Computed values

Q: What does PBEsol on HSE06 geometries give for an In–Ca defect pair (In_{Ga}–Ca_{Ga}) in monoclinic Ga2O3 (S = 1/2 center of charge 0 and roughly C1 symmetry, on one Ga site coordinated by 6 O at 2.00 Å on average and another by 6 O at 2.00 Å on average)?
A: The total calcium spin population is 0.00 electrons, the total gallium spin population is -0.01 electrons, the total indium spin population is 0.00 electrons and the total oxygen spin population is 1.02 electrons.